First-principles data

According to HSE06, defect complex of Cu_Ga and H near the interface of amorphous Al2O3 on amorphous InGaZnO4 (1.9 Å into the a-InGaZnO4 from interface 1) (remark: one site in one model; an unsure charge correction; includes a wider rearrangement of the stack; not checked against measurements) has a binding energy (positive if bound) relative to interstitial H 4.7 Å into the amorphous InGaZnO4 (Fermi level at the CBM of amorphous InGaZnO4) of 0.31 eV.
At the rev-vdW-DF2 level, an antiparallel bilayer of SnS2 sliding from AbC AcB to AbC BaC stacking (at -4% biaxial strain, sites lettered from the bottom, anions in capitals) (remark: the same calculation in r2SCAN+rVV10 missed its lab check; sensitive to the choice of valence shells) shows a width of a shear domain wall (Frenkel-Kontorova model) of 4.06 nm.
At the r²SCAN level, a Ga atom (with a share of the trapped electrons; neighbours O at 1.88, 1.89 and 1.92 Å; nearest metal Ga at 2.59 Å; 1.58 Å from the defect) at an O vacancy (charge 0; the missing O was bonded to 2 Ga and 2 Zn; nearest metals Ga at 1.4 Å, Ga at 1.6 Å, Zn at 2.1 Å, Zn at 2.6 Å and Ga at 3.4 Å) in amorphous Ga-Zn oxide (Ga:Zn = 2:1) (remark: not checked against measurements; a learned potential made the glass; with the core hole its sign may differ) shows an initial-state Ga 1s binding-energy shift (relative to its element's mean in the defect-free film) of 0.07 eV and an initial-state Ga 1s binding-energy shift (relative to the same atom without the defect) of 0.04 eV.
According to r2SCAN+rVV10, the etch step (*N)2(*NH)Si(NH2) + H2O(g) → (*N)(*NH)Si(NH2)(OH) + *NH (H2O breaking the Si-N back bond (to *N)) on a-Si3N4 with 4.3 NH2/nm² and 4.3 NH/nm² (surface Si with pre-reaction bonds to N of 1.71, 1.71, 1.81 and 1.85 Å, of which the 1.85 Å one breaks, lateral cell area 1.16 nm²) (remark: not checked against measurements; one patch of a glass that a learned potential made; one site of one small amorphous model; the surface is metastable, as it has a lower form) has an adsorption energy before reaction (negative if bound) of -0.72 eV.